First-principles data

| formula | case | functional | remark | result |
|---|---|---|---|---|
| SiGe:Sn (F-43m, N_Sn = 3.7×10²⁰ cm⁻³, 1.56% of Ge sites) | long-range-ordered alloy, periodic impurities in the neutral charge state, lattice vectors from r2SCAN before doping, defect point group -43m | r²SCAN | not checked against measurements | avg. NN bond length at the Sn atom 2.531 angstrom; Sn off-center displacement 0.00 angstrom; average first-nearest-neighbor (1NN) distance at the host site prior to substitution 2.402 angstrom |
| InGaZnO4 (R3m) with Sn on 4% of the In sites (4.9×10²⁰ cm⁻³) | crystal with Ga and Zn in separate layers, periodic array of neutral dopants, at the undoped r2SCAN lattice, site symmetry 3m | r²SCAN | not checked against measurements | avg. NN bond length at the Sn atom 2.100 angstrom; smallest interatomic separation between Sn and its nearest neighbors (NN) 2.097 angstrom; longest Sn nearest-neighbor bond length 2.103 angstrom; Sn off-center displacement 0.01 angstrom; average first-nearest-neighbor (1NN) distance at the host site prior to substitution 2.188 angstrom |
| Si3Ge (P-4m2) with Sn on 6.25% of the Ge sites (7.5×10²⁰ cm⁻³) | ordered alloy, periodic array of neutral dopants, at the undoped r2SCAN lattice, site symmetry -42m | r²SCAN | not checked against measurements | avg. NN bond length at the Sn atom 2.531 angstrom; Sn off-center displacement 0.00 angstrom; average first-nearest-neighbor (1NN) distance at the host site prior to substitution 2.396 angstrom |
| InAs (F-43m) with Sn on 1.56% of the In sites (2.8×10²⁰ cm⁻³) | periodic array of neutral dopants, at the undoped r2SCAN+rVV10 lattice, site symmetry -43m | r²SCAN | not checked against measurements | avg. NN bond length at the Sn atom 2.640 angstrom; Sn off-center displacement 0.00 angstrom; average first-nearest-neighbor (1NN) distance at the host site prior to substitution 2.634 angstrom |